hexagonal AlN (10-10) on a rhombohedral AlF3 (01-12) substrate by r2SCAN+rVV10 -> work per unit area to separate the interface into two free surfaces 1.31 J/m^2, smallest cross-interface atomic separation 1.74 Å, interface dipole barrier -2.42 eV
chalcopyrite-type CuPN2 (101) on a tetragonal FeF2 (001) substrate by r2SCAN+rVV10 -> work per unit area to separate the interface into two free surfaces 1.19 J/m^2, smallest cross-interface atomic separation 1.87 Å, interface dipole barrier 1.37 eV
Fe2P-type Pd2Si (11-21) on an orthorhombic Cu3Sn (100) substrate by r2SCAN+rVV10 -> work per unit area to separate the interface into two free surfaces 2.59 J/m^2, smallest cross-interface atomic separation 2.34 Å, contact potential difference Φ(Pd2Si) − Φ(Cu3Sn) 0.36 eV
Mo(110) on ZrSiO4(101) (zircon structure) by r2SCAN+rVV10 (remark: this method failed a lab check: a work of adhesion's change between two substrates) -> reversible work per unit area to separate the interface into two free surfaces 1.74 J/m^2, interfacial work of adhesion (bounded above by 2γ of the metal) 1.74 J/m^2, θc 119 degrees
cubic CoSi2 (110) on a cubic NiAl (110) substrate by r2SCAN+rVV10 -> work per unit area to separate the interface into two free surfaces 3.09 J/m^2, smallest cross-interface atomic separation 2.22 Å, contact potential difference Φ(CoSi2) − Φ(NiAl) 0.07 eV
cubic YPd3 (110) on a hexagonal CaIn2P2 (10-10) substrate by r2SCAN+rVV10 (remark: this method failed a lab check: work of separation) -> work per unit area to separate the interface into two free surfaces 1.95 J/m^2
β-DyH2 (111) on a palmierite-type Sr3V2O8 (0001) substrate by r2SCAN+rVV10 (remark: this method failed a lab check: work of separation) -> work per unit area to separate the interface into two free surfaces 0.63 J/m^2
CuPd(110) on HfO2(001) (tetragonal zirconia structure) by r2SCAN+rVV10 (remark: this method failed a lab check: a work of adhesion's change between two substrates) -> reversible work per unit area to separate the interface into two free surfaces 1.26 J/m^2, interfacial work of adhesion (bounded above by 2γ of the metal) 1.26 J/m^2, θc 111 degrees
cubic AlAs (110) on a cubic Y2Ti2O7 (110) substrate by r2SCAN+rVV10 -> work per unit area to separate the interface into two free surfaces 0.65 J/m^2, smallest cross-interface atomic separation 1.74 Å, interface dipole barrier 0.25 eV
orthorhombic Cu3Sn (100) on a cubic HfW2 (111) substrate by r2SCAN+rVV10 -> work per unit area to separate the interface into two free surfaces 3.73 J/m^2, smallest cross-interface atomic separation 2.56 Å, contact potential difference Φ(Cu3Sn) − Φ(HfW2) 0.98 eV
cubic ScPt3 (100) on a normal spinel MgIn2S4 (100) substrate by r2SCAN+rVV10 (remark: this method failed a lab check: work of separation) -> work per unit area to separate the interface into two free surfaces 2.03 J/m^2
tetragonal MoSi2 (001) on a cubic Ir (111) substrate by r2SCAN+rVV10 -> work per unit area to separate the interface into two free surfaces 4.85 J/m^2, smallest cross-interface atomic separation 2.30 Å, contact potential difference Φ(MoSi2) − Φ(Ir) -1.02 eV
monoclinic TaSe3 (001) on a tetragonal Ga2AsP (100) [zincblende (110)] substrate by r2SCAN+rVV10 (remark: this method failed a lab check: work of separation) -> work per unit area to separate the interface into two free surfaces 0.44 J/m^2
HfO2 (001) [Pbca] on an orthorhombic ScAlN2 (010) [wurtzite (10-10)] substrate by r2SCAN+rVV10 -> work per unit area to separate the interface into two free surfaces 2.24 J/m^2, smallest cross-interface atomic separation 2.02 Å, interface dipole barrier 2.05 eV
orthorhombic PdSi (111) on a hexagonal PtSn (10-10) substrate by r2SCAN+rVV10 -> work per unit area to separate the interface into two free surfaces 2.27 J/m^2, smallest cross-interface atomic separation 2.37 Å, contact potential difference Φ(PdSi) − Φ(PtSn) 0.35 eV
P42/nmc Nb4O5(100) on P63mc BeO(11-20) by r2SCAN+rVV10 (remark: this method failed a lab check: work of separation) -> work per unit area to separate the interface into two free surfaces 1.56 J/m^2
I4/mmm Pt2Si(112) on I4/mmm Bi2O2Se(103) by r2SCAN+rVV10 (remark: this method failed a lab check: work of separation) -> work per unit area to separate the interface into two free surfaces 1.29 J/m^2
I-42d CuInS2(101) on I-42d AgGaS2(101) by r2SCAN+rVV10 -> reversible work per unit area to separate the interface into two free surfaces 1.26 J/m^2, min. cross-interface atomic distance 2.30 Å, interface dipole potential step -0.13 eV
monoclinic As2Te3 (001) on a zircon GdVO4 (100) substrate by r2SCAN+rVV10 -> work per unit area to separate the interface into two free surfaces 0.30 J/m^2, smallest cross-interface atomic separation 2.84 Å, interface dipole barrier -0.18 eV
cubic AlP (110) on a rhombohedral LaAlO3 (10-14) substrate by r2SCAN+rVV10 -> work per unit area to separate the interface into two free surfaces 2.10 J/m^2, smallest cross-interface atomic separation 1.82 Å, interface dipole barrier 2.00 eV
palmierite-type Ba3V2O8 (0001) on a rhombohedral Ba3Nb2O8 (0001) substrate by r2SCAN+rVV10 -> work per unit area to separate the interface into two free surfaces 1.48 J/m^2, smallest cross-interface atomic separation 2.73 Å, interface dipole barrier 0.10 eV
cubic FeNi3 (111) on a rhombohedral SnSb2Te4 (0001) substrate by r2SCAN+rVV10 (remark: this method failed a lab check: work of separation) -> work per unit area to separate the interface into two free surfaces 1.48 J/m^2
hexagonal Zr (0001) on an orthorhombic PtGe2 (110) substrate by r2SCAN+rVV10 -> work per unit area to separate the interface into two free surfaces 3.41 J/m^2, smallest cross-interface atomic separation 2.66 Å, contact potential difference Φ(Zr) − Φ(PtGe2) -0.18 eV
tetragonal MoSi2 (001) on a rhombohedral InGaZnO4 (11-20) substrate by r2SCAN+rVV10 (remark: this method failed a lab check: work of separation) -> work per unit area to separate the interface into two free surfaces 2.31 J/m^2
tetragonal AlInP2 (100) [zincblende (110)] on a cubic CdS (110) substrate by r2SCAN+rVV10 -> reversible work per unit area to separate the interface into two free surfaces 1.70 J/m^2, min. cross-interface atomic distance 2.32 Å, interface dipole potential step 0.18 eV
hexagonal Ba4Ta2O9 (0001) on a rhombohedral Sb2TeSe2 (0001) substrate by r2SCAN+rVV10 -> work per unit area to separate the interface into two free surfaces 0.22 J/m^2, smallest cross-interface atomic separation 3.49 Å
interface between Sn (100) and ThO2 (110) (fluorite type) by r2SCAN+rVV10 (remark: this method failed a lab check: a work of adhesion's change between two substrates) -> reversible work per unit area to separate the interface into two free surfaces 0.87 J/m^2, interfacial work of adhesion (bounded above by 2γ of the metal) 0.87 J/m^2, θc 63 degrees
monoclinic In6S7 (101) on a monoclinic As2Te3 (100) substrate by r2SCAN+rVV10 -> work per unit area to separate the interface into two free surfaces 0.31 J/m^2, smallest cross-interface atomic separation 2.98 Å, interface dipole barrier 0.75 eV
interface between La (111) and BaF2 (111) (fluorite type) by r2SCAN+rVV10 (remark: this method failed a lab check: a work of adhesion's change between two substrates) -> reversible work per unit area to separate the interface into two free surfaces 0.62 J/m^2, interfacial work of adhesion (bounded above by 2γ of the metal) 0.62 J/m^2, θc 106 degrees
cubic Si (110) on a tetragonal Ga2AsP (100) [zincblende (110)] substrate by r2SCAN+rVV10 -> reversible work per unit area to separate the interface into two free surfaces 2.68 J/m^2, min. cross-interface atomic distance 2.29 Å, interface dipole potential step 0.18 eV
orthorhombic IrGe (011) on a tetragonal TiAl (101) substrate by r2SCAN+rVV10 -> work per unit area to separate the interface into two free surfaces 3.37 J/m^2, smallest cross-interface atomic separation 2.41 Å, contact potential difference Φ(IrGe) − Φ(TiAl) 0.44 eV
tetragonal WO3 (001) on a tetragonal Cu2CdSnS4 (001) substrate by r2SCAN+rVV10 -> work per unit area to separate the interface into two free surfaces 0.48 J/m^2, smallest cross-interface atomic separation 2.04 Å, interface dipole barrier 0.40 eV